Computed values

the reaction SiH2OH* → SiH2* + OH* on Si-terminated tetragonal MoSi2(112) was studied in harmonic transition-state theory on rev-vdW-DF2 (remark: this method missed its lab check on barriers), where its log10 of the forward rate coefficient in s⁻¹ at 200 °C equals 12.0, its log10 of the forward rate coefficient in s⁻¹ at 300 °C equals 12.2, its log10 of the forward rate coefficient in s⁻¹ at 400 °C equals 12.3 and its base-10 logarithm of the per-site reverse rate constant in s⁻¹ at 300 °C and unit coverages equals 8.3.
Within ωB97M-V//ωB97X-D3(BJ), the gas-phase dissociation Si(OH) → Si + OH (remark: not checked against measurements) is found to have a bond dissociation energy at 0 K of 5.10 eV.
wurtzite Al0.75Sc0.25N with Zn on 8.33% of the cation sites and Hf on 8.33% of the cation sites (stress-free, one quasi-random Al28Sc12Hf4Zn4N48 cell, single domain) was studied in r2SCAN+rVV10, where its electronic (clamped-ion) part of the piezoelectric coefficient e33 equals -0.56 C/m2, its e33 (internal-strain contribution) equals 3.13 C/m2 and its elastic constant C33 without internal-strain relaxation equals 365 GPa.
Within ωB97M-V//r2SCAN+rVV10, the reaction SiH4(g) + H* → SiH3* + H2(g) (exchange with a surface group; the molecule's Si atom gives one of its own H atoms to the leaving group, and takes the surface's) at a surface Si atom on biaxially strained H-covered Si(001)-(2×1), ε = −3.0% (slab model with a 2.22 nm² lateral cell) (remark: not checked against measurements) is found to have an activation energy from the adsorbed state of 2.50 eV, a saddle-point energy relative to the separated reactants of 2.31 eV, a reverse barrier from the adsorbed products of 2.46 eV and an E<sub>a</sub>,overall incl. desorption (largest energy increase from any state to a later one) of 2.50 eV.
Within HSE06 ΔSCF on r2SCAN+rVV10 geometries, an O atom (bonded to C and Si, and to Si of the surface; O-C 1.43 Å, O-Si 1.85 Å, O-surface Si 1.87 Å) of intact adsorbed Si(nPr)(OMe)3 on dried amorphous SiO2, with strained, exposed Si and 1.4 free OH per nm² (coverage 0.69 per nm²) (remark: not checked against measurements; one small patch, and a learned potential made the glass; the surface is metastable, as it has a lower form) is found to have a core-level O 1s binding-energy shift (relative to O bonded to C and Si in gaseous Si(nPr)(OMe)3) of 1.26 eV.
the gas-phase reaction SnFCl3 → SnFCl2 + Cl was studied in a collision-limit estimate on ωB97M(2)//PBE0-D3(BJ) (remark: not checked against measurements), where its common logarithm of an upper bound on the high-pressure-limit rate constant in s⁻¹ at 200 °C equals -21.4, its common logarithm of an upper bound on the high-pressure-limit rate constant in s⁻¹ at 300 °C equals -14.6 and its common logarithm of an upper bound on the high-pressure-limit rate constant in s⁻¹ at 400 °C equals -9.9.
Hg on Hf's site in monoclinic HfO2 in P21/c (net spin 1 μB at charge -3 and 0 μB at charge -4, in a metastable form at charge -4) was studied in DFT (r2SCAN) (remark: one charge is never the lowest (negative U)), where its mass-weighted displacement ΔQ between charge states -3 and -4 equals 15.80 amu^½ Å and its maximum ionic displacement between the -3 and -4 charge states equals 1.06 angstrom.
Within r2SCAN+rVV10, the ligand transfer F* + SnCl4 → Cl* + SnFCl3, which hands Cl to a top Al atom (originally bonded to 5 F) on α-AlF<sub>3</sub>(01-12) at its fivefold-coordinated site (periodic surface cell, 1.92 nm² in area) (remark: the ligand ends on another atom) is found to have a reaction ZPE change, ΔZPE_rxn (separated products minus separated reactants) of -0.01 eV.
Within PBEsol (partly with r2SCAN force constants) + T-matrix and Boltzmann transport, indium-site arsenic in bixbyite indium oxide in Ia-3 (In(S<sub>6</sub>) site, q = +2, without phonon-carrier scattering, n<sub>def</sub> = 1e20 cm⁻³) (remark: the same calculation in r2SCAN missed its lab check on dopants that give free carriers) is found to have a κ<sub>L</sub> (300 K, defect mass perturbation only) of 12.6 W/(m K).
Silicon-site lithium in beta-silicon nitride (q = -3, defect density 1×10²⁰ cm⁻³, without phonon-carrier scattering, orientational average) was studied in PBEsol (partly with r2SCAN force constants) + T-matrix and Boltzmann transport (remark: the same calculation in r2SCAN missed its lab check on dopants that give free carriers; the defect's scattering is probably a little low; this method makes the pure crystal's conductivity far too high), where its extra thermal resistivity at room temperature equals 5.8 m K/kW.
Within DFT (r2SCAN), Zn segregated at the Σ5 (210)[001] symmetric tilt grain boundary in fcc Cu (most stable site, solute coverage of 1 atom per 0.86 nm²) is found to have a shortest Zn-Cu distance from the solute of 2.62 angstrom, a Bader charge on the Zn solute atom of 0.27 e and an atomic volume of the Zn solute (Voronoi) of 13.6 Å³.
Ga-As bond breaking by HF<sub>2</sub>⁻(aq) in GaAs modeled as a Ga(OH)<sub>2</sub>(H<sub>2</sub>O)-AsH<sub>2</sub> cluster (3 added explicit waters, c(etchant) = 1 mol/L, via initial addition of the new group to the metal) was studied in B3LYP-D4/C-PCM (remark: this method missed its lab check; the metal has fewer neighbors than in many solids, so may react far more easily than its film; the metal may hold too few waters; ωB97M-V's barriers on metals are below measured ones), where its free energy rise between the two structures that determine the ωB97M-V barrier (25 °C) equals 75.3 kJ/mol.
Within ωB97M-V/C-PCM//B3LYP-D4 with no outer waters, the displacement of one H<sub>2</sub>O from [Ru(C<sub>2</sub>H<sub>3</sub>O<sub>2</sub>)(H<sub>2</sub>O)<sub>5</sub>]²⁺(aq) by C<sub>2</sub>H<sub>3</sub>O<sub>2</sub>⁻(aq) to form [Ru(C<sub>2</sub>H<sub>3</sub>O<sub>2</sub>)<sub>2</sub>(H<sub>2</sub>O)<sub>4</sub>]⁺(aq) (ligand, in any protonation state: acetate) (remark: the same calculation in ωB97M-V/SMD missed its lab check) is found to have a decadic logarithm of the complexation constant at 25 °C of 20.4.
Within r2SCAN on r2SCAN+rVV10 geometries, an S atom (in CH3S; bonded to C, and to 3 Mo of the surface) of reacted MeSH (split into CH3S (on Mo) and H (on Mo)) on Mo(110)-(2×1) with 0.5 ML of O in threefold hollow sites (adsorbate coverage of 0.89 per nm²) (remark: other products may be lower) is found to have a Bader effective charge of sulfur in the ground state of -0.47 e, a final-state Bader charge of S, including the core-hole charge of -0.39 e and a core-hole-induced increase in the adsorbate's Bader electron count (overestimates CT) of 0.77.
Within ωB97M-V//ωB97X-D3(BJ), the gas-phase dissociative electron attachment e⁻ + LaMeCl2 → LaCl2 + CH3⁻ (remark: not checked against measurements) is found to have a thermodynamic energy threshold E<sub>thr</sub> at 0 K of 2.82 eV.
gas-phase bond cleavage in YOBr⁻ yielding YO + Br⁻ was studied in ωB97M-V//ωB97X-D3(BJ) (remark: not checked against measurements), where its ΔE of dissociation at 0 K equals 2.21 eV.
Within PBEsol ΔSCF on r2SCAN+rVV10 geometries, a C atom (bonded to 2 H, O and C) of intact adsorbed SiMe3(OEt) on amorphous Al<sub>2</sub>O<sub>3</sub> with 7.2 OH groups/nm² (adsorbate coverage of 0.90 per nm²) (remark: its lab check passed, but had no case like this; one small patch, and a learned potential made the glass; the surface is metastable, as it has a lower form) is found to have a C 1s core-level binding energy (CLBE, from the surface's pre-adsorption vacuum level, aligned to one measured peak) of 292.22 eV.
the gas-phase dissociative ionization e⁻ + GeMe3(acac) → GeMe2(acac) + CH3⁺ + 2 e⁻ (acac: acetylacetonato) was studied in ωB97M-V//ωB97X-D3(BJ) (remark: not checked against measurements), where its thermodynamic energy threshold E<sub>thr</sub> at 0 K equals 12.26 eV.
An O atom (neighbours Ga at 1.90 Å (which has 5 O), Zn at 2.03 Å (5 O), In at 2.11 Å (3 O), Ga at 2.30 Å (5 O); 4.08 Å from the defect) at an O vacancy holding one H (charge 0; as H on metal; the missing O was bonded to 2 In, 1 Ga and 1 Zn; nearest metals Zn at 1.6 Å, In at 2.1 Å, In at 2.7 Å, Ga at 3.2 Å and Zn at 3.5 Å) in InGaZnO<sub>4</sub> (amorphous, low density, 5.53 g/cm³) was studied in DFT (r2SCAN) (remark: not checked against measurements; a learned potential made the glass; this form is never the stable one in HSE06), where its A<sub>iso</sub>(¹⁷O) equals -26.5 MHz, its principal ¹⁷O hyperfine coupling constant of smallest magnitude equals -15.0 MHz, its ¹⁷O HFC tensor principal value of intermediate magnitude equals -15.2 MHz and its ¹⁷O hyperfine tensor eigenvalue of greatest magnitude equals -49.3 MHz.
Within PBE0-D3(BJ), the gas-phase reaction SiMe(OMe)3 + NH3 → Si(NH2)(OMe)3 + CH4 is found to have a transition-state imaginary wavenumber (magnitude) of 1142 cm-1, a breaking N-H bond length in the transition state of 1.163 angstrom, a breaking Si-C bond length in the transition state of 2.482 angstrom, a TS C-H bond distance (bond being made) of 1.540 angstrom and a TS Si-N bond distance (bond being made) of 1.847 angstrom.
a free-standing (100) film of 2 cation layers cut from polar orthorhombic (Pca21) ZrO2 (polar axis c, bare) was studied in r2SCAN+rVV10 (remark: this method missed its lab check; the film left that phase as it relaxed, and what it became depends on the search), where its expansion (+) or contraction (−) of the 1–2 cation layer spacing relative to bulk (numbering starts at the outermost layer, both faces averaged) equals 1.4 %.
Within HSE06 on r2SCAN geometries, substitutional B on the C site at the 30° Shockley partial dislocation in carbon in Fd-3m (Burgers vector 1/6⟨112⟩, line along ⟨110⟩, glide plane (111), core structure: glide set, with its core atoms paired along the line, one defect per 10.1 Å of line) (remark: not checked against measurements) is found to have a stable q (core site, E<sub>F</sub> − E<sub>V</sub> = E<sub>g</sub>/2) of -1 e, a most stable charge state in the bulk with the Fermi level at mid-gap of -1 e and an ε(0/-1) − E<sub>VBM</sub>,bulk at the core of 0.67 eV.
Within harmonic transition-state theory on rev-vdW-DF2, the reaction Al(C2H5)2(Cp)* → Al(C2H5)(Cp)* + C2H5* on Al-terminated θ-CuAl2(001) (remark: this method missed its lab check on barriers) is found to have a log10 of the forward rate coefficient in s⁻¹ at 200 °C of 10.2, a log10 of the forward rate coefficient in s⁻¹ at 300 °C of 10.7, a log10 of the forward rate coefficient in s⁻¹ at 400 °C of 11.1 and a log10 of the reactive sticking probability at 300 °C of -0.1.
Within r2SCAN+rVV10, polar orthorhombic ZrO<sub>2</sub> whose cation sites are 3.12% Gd and 3.12% Sc, with 1.56% of the O sites vacant to compensate (zero stress, single Zr<sub>30</sub>GdScO<sub>63</sub> SQS, single domain, axis 1 ∥ long axis, axis 3 ∥ P (fluorite reference)) (remark: not checked against measurements) is found to have a stiffness matrix element C44 of 81 GPa, a stiffness matrix element C55 of 80 GPa and a stiffness matrix element C66 of 113 GPa.
F migration by the interstitial mechanism in CoSi in P213 (at the highest saddle for diffusion in three dimensions, F next to 2 Si and 2 Co) was studied in DFT (r2SCAN), where its partial charge on fluorine from Bader analysis equals -1.01 e and its V<sub>Bader</sub>(F) equals 7.8 Å³.
the transformation of CH<sub>3</sub>C(O)OOH plus SiH(GeH<sub>3</sub>)(SiH<sub>3</sub>)<sub>2</sub> into CH<sub>3</sub>COOH plus SiH(SiH<sub>3</sub>)<sub>2</sub>(OGeH<sub>3</sub>) under aqueous conditions (1 M undissociated species in pure water, implicit solvent only) was studied in LC-ωPBE-D3(BJ)/SMD//B3LYP-D4 (remark: checked against only a few measurements), where its Δ<sub>r</sub>G(25 °C) equals -402.0 kJ/mol.
Within PBEsol on HSE06 geometries, tin-site aluminum in rutile tin dioxide (charge +1, spin 1, about C1 symmetry, nucleus: Sn with 6 O at 2.03 to 2.25 Å, 2.25 Å from the atom with the most spin, mean of 2 alike) (remark: not a gapped ground state in this method) is found to have a net unpaired spin inside the atomic Voronoi polyhedron of -0.005 electrons.
gaseous HfCl(OMe)2 (name: chlorodimethoxohafnium) was studied in ωB97X-D3(BJ), where its hafnium–chlorine distance equals 2.375 angstrom, its r(Hf-O) (center to ligand) equals 1.909 angstrom, its bond angle ∠(Cl–Hf–O) equals 121 degrees and its ∠O–Hf–O equals 119 degrees.
A freestanding (110) thin film (t = 0.7 nm) of tantalum in Im-3m (3 layers of atoms, upper face decorated with ordered nitrogen adatoms (6.5 nm⁻²), J ∥ [1-1-1], T = 300 K) was studied in PBEsol on rescaled r2SCAN geometries (remark: not checked against measurements), where its ballistic-limit G/W equals 7.96 G₀/nm, its Sharvin conductance per unit area equals 0.886 ×10¹⁵ S/m², its ballistic conductance per unit area relative to bulk equals 0.492, its σ/σ<sub>bulk</sub> (same constant τ) equals 0.278 and its ballistic conductance relative to the clean film along the same crystal direction equals 0.608.
Within HSE06 on r2SCAN geometries, an O atom (bonded to 3 In; 3.05 Å from the defect) at interstitial H (charge -1; as H on metal; nearest metals Zn at 1.6 Å, In at 2.0 Å, Zn at 2.8 Å, Zn at 3.5 Å and Zn at 3.6 Å) in amorphous oxide with a metal composition of In:Ga:Zn = 2:1:2 (remark: such values missed their lab check; a learned potential made the glass; usually not the lowest form at this charge) is found to have an oxygen-17 quadrupolar coupling C_Q of 4.87 MHz.
niobium in Im-3m ((112)[-1-11] shear loading, all other σ<sub>ij</sub> = 0) was studied in DFT (r2SCAN) (remark: the structure may change to another form before the highest stress), where its strain normal to the shear plane at 2.4% shear strain equals -1.8 %, its strain normal to the shear plane at 3% shear strain equals -2.3 %, its strain normal to the shear plane at 3.5% shear strain equals -2.4 %, its strain normal to the shear plane at 5.2% shear strain equals -2.4 %, its strain normal to the shear plane at 7% shear strain equals -2.2 % and its strain normal to the shear plane at 10.5% shear strain equals -1.8 %.
Within RPBE on r2SCAN geometries, dissolved Co in Al3Sc in Pm-3m (rich limits set by the pure elements or spontaneous vacancies, ignoring other compounds) (remark: the same calculation in r2SCAN missed its lab check) is found to have an equilibrium activation energy for diffusion by the Al vacancy mechanism, relative to its most stable site (Al-rich limit) of 2.73 eV and a Q (V_Al mechanism, equilibrium, Sc-rich, from the most stable site) of 2.15 eV.